Pt4Zn3Ga [I4/mmm], (100) surface, 6.0 Å film by HSE06 hybrid DFT -> vacuum work function 4.6 eV
CoAl3 [Cmcm], neutral B interstitial, 24-atom cell, Al-rich by HSE06 hybrid DFT (remark: doubtful: it includes the strain energy of another functional's geometry) -> E_f 2.4 eV
CuPS3 [No. 136], substitutional Pt on the Cu site, x_Pt = 25% by r2SCAN meta-GGA -> a-axis lattice constant 5.330 Å, c-axis length 14.98 Å, mean dopant-site bond length (CN = 4) 2.356 Å, relative change in volume per atom 0.964 %
BiSbOS2 [Cmc21] by r2SCAN meta-GGA -> hole effective mass (harmonic mean over directions) 0.554 m_e, median energy of optical excitations 4.101 eV, ΔE_mix vs. Cmc21 Bi2OS2 and Cmc21 Sb2OS2 11.20 meV atom⁻¹
PrCd2 [No. 191], (11-20) surface plane, 10.2 Å thin film by DFT (PBEsol) -> electronic density of states near the Fermi level (within about 0.2 eV) 2.751 states/eV per atom, near-E_F spin polarization 63.83 %, largest on-site spin moment 2.450 μB
tetragonal perovskite SrHfO3 by evGW0@r²SCAN -> calculated maximum bandgap in the neighbourhood of the Fermi energy 6.176 eV, calculated highest occupied to lowest unoccupied eigenvalue gap 6.176 eV [measured: SrHfO3 (cubic perovskite, Pm-3m): band gap = 6.1 eV]
MnNi3 [P63/mmc], (0001) surface, 6.1 Å film by DFT (PBEsol) -> total magnetic moment per atom 1.3 μ_B/atom
ScTiNi4AlGa [No. 44] by HSE06 hybrid DFT -> calculated electronic band gap 0.0 eV
Co4Ni [No. 71], (001) surface plane, 18.3 Å thin film by DFT (PBEsol) -> total magnetic moment per atom 1.4 μ_B/atom
NaH [No. 225], (001) surface plane, 9.6 Å thin film by r2SCAN meta-GGA -> ionization potential 4.4 eV
HfNbMnCo [F-43m] by PBEsol+DMFT -> largest local d moment surviving at long times in the paramagnet 0.679 μB, highest instantaneous on-site magnetic moment of the d electrons 1.849 μB, mass enhancement m*/m 1.949
Cs2RbKCd4P4 [No. 12] by PET-OMat-S (machine-learned potential) -> Hill-averaged shear modulus G_H 17.51 GPa, E_Hill 43.01 GPa, highest zone-center phonon frequency of the computed cell 286.4 cm⁻¹, ΔE_mix vs. P-3m1 CsKCd2P2 and P-3m1 CsRbCd2P2 1.482 meV atom⁻¹, Poisson's ratio (Voigt–Reuss–Hill average) 0.228, longitudinal sound velocity v_l (polycrystalline) 3.449 km s⁻¹
L12 YbIn3, (111) surface plane, 13.2 Å thin film by HISS -> electronic density of states near the Fermi level (within about 0.2 eV) 0.468 states/eV per atom
HfZrIrNi [No. 216] by SevenNet-l3i5 (machine-learned potential) -> atomic volume 17 Å³/atom
TiSnSe2Te2 [No. 10], 2D sheet, 1-layer by HSE03+SOC -> calculated electronic band gap 0.0 eV
TlInBr3 [R3], Cd substituting for In (site 2 of 2), 1 in 6 by r2SCAN meta-GGA -> a-axis lattice constant 7.865 Å, c-axis length 19.91 Å, mean dopant-site bond length (CN = 6) 2.794 Å, relative change in volume per atom -3.013 %
In2Ga2S3Se3 [No. 146], neutral S on the Se site, 40-atom host supercell by r²SCAN0 -> calculated maximum bandgap in the neighbourhood of the Fermi energy 1.450 eV, calculated highest occupied to lowest unoccupied eigenvalue gap 1.450 eV
Cs2LiCrBr6 [P-3m1], (10-10) surface, 6.4 Å film by CHGNet 0.3.0 (machine-learned potential) -> surface energy σ 0.0 J/m2
La2Au3Cu [No. 25], neutral Cu on the Au site (next to 3 Au), 24-atom host supercell, chemical potentials taken from the elemental phases by HSE06 hybrid DFT (remark: doubtful: it includes the strain energy of another functional's geometry) -> E_f 0.8 eV
Ni2AuSn2Sb2 [No. 166], (10-11) surface plane, 7.3 Å thin film by DFT (PBEsol) -> vacuum work function 4.3 eV
SrMgH4 [No. 36] by HSE06 hybrid DFT -> calculated maximum bandgap in the neighbourhood of the Fermi energy 3.713 eV, calculated highest occupied to lowest unoccupied eigenvalue gap 3.713 eV
Ca2Rh3Pt [No. 166], substitutional Ba on the Ca site, substituted fraction x = 1/8 by MS0 (remark: doubtful: it includes the strain energy of another functional's geometry) -> substitution energy E_sub 1.2 eV
Fe3Pt4PdNi4 [No. 6], neutral C interstitial, 24-atom host supercell by r2SCAN meta-GGA -> maximum host-atom displacement 0.144 Å
Ca4As7P [Cm] by MACE-MPA-0 (machine-learned potential) -> heat of formation -0.7 eV per atom
Hg3STe2 [Cmc21], (010) surface, 3.8 Å film by TASK -> CBM depth below vacuum 3.8 eV
Eu2PI [R-3m], neutral Eu vacancy, 28-atom cell, from the pure elements by DFT (PBEsol) -> E_f 3.0 eV
HfZr2Cu [P4/mmm] by HISS -> electronic density of states near the Fermi level (within about 0.4 eV) 0.662 states/eV per atom
K4Ta3BiO12 [No. 229], neutral Ta vacancy, 40-atom host supercell, chemical potentials taken from the elemental phases by r2SCAN meta-GGA -> E_f 19.4 eV
Ca3VN3 [Cmcm], Cr substituting for V, 1 in 4 by HSE06 hybrid DFT -> substitution energy E_sub 1.9 eV
imiterite (Ag2HgS2), (100) surface plane, 11.6 Å thin film by HSEsol -> CBM depth below vacuum 4.6 eV
Zr2Zn2GaAl [No. 187], (11-20) surface plane, 6.4 Å thin film by DFT (PBEsol) -> calculated electronic band gap 0.0 eV
Ni6HfGe4 [No. 187], substitutional Fe on the Ni site (11-fold site), substituted fraction x = 1/18 by r2SCAN meta-GGA (remark: doubtful: a missing or small moment may come from starting with too little spin, or none) -> substitution energy E_sub 0.9 eV